Simulation summary

compound & symmetry & system & functional & remark & result \\
\hline
stibnite (antimony(III) sulfide) & - & uniaxial ε_[001] = +2%, ε⊥ = 0 & HSE06+D3 & without LO-TO splitting & top optical phonon 363 cm-1 \\
HfPtPd2 & P4/mmm & - & DFT-LDA & without LO-TO splitting & top optical phonon 206 cm-1 \\
O₄Rb₄Rh & No. 12 & - & GGA-PBEsol & - & net moment 0.3 μB/atom \\
Al₄NiTi & No. 38 & - & r2SCAN+rVV10 & - & theoretical band gap 0.0 eV \\